Calculated properties

Task: estimate the HISS result for Pt on Ti's site in tetragonal SrTiO3 [I4/mcm] (net spin 0 μB at charge 0 and 1 μB at charge -1) (remark: depends on the cell's size; may include a distortion of the host itself).
Answer: mass-weighted structural difference ΔQ = (Σ m_i ΔR_i²)^½ between charge states 0 and -1 3.31 amu^½ Å and maximum displacement of any atom between the q = 0 and q = -1 geometries 0.28 angstrom

Q: What does optB88-vdW//rev-vdW-DF2 give for CH3CH(CH3)OH* → CH3CH(CH3)O* + H* on Ru(0001) precovered with 2.9 PF3/nm² (A = 1.02 nm²) (remark: the same calculation in rev-vdW-DF2 missed its lab check on clean surfaces' barriers; any barrier to entering the layer is left out)?
A: The E_a,app (from the gas-phase reactant) is -0.38 eV.